Compound & Symmetry & Functional & Result \\
\hline
cubic perovskite KBiO3 & - & r2SCAN meta-GGA & shear modulus of elasticity 80 GPa; modulus of elasticity 192 GPa \\
orthorhombic CsKSb & Pnma, #62 & r²SCAN+rVV10 & volume per atom 41.5 Å³ per atom \\
hexagonal Sc3Pt8In19 & P63/mmc, #194 & r2SCAN meta-GGA & frequency of the lowest-lying optical mode 27 cm^-1; ω_max(Γ) without LO-TO splitting 202 cm^-1; frequency of Sc vibrating in phase with its periodic images 139 cm^-1 \\
orthorhombic Rh2Ir & Immm, #71 & r2SCAN meta-GGA & density 15.89 g/cm³; energy above the convex hull of competing phases -2 meV/atom; E_coh per atom 6.00 eV atom⁻¹; N(E_F) 1.04 per eV per atom \\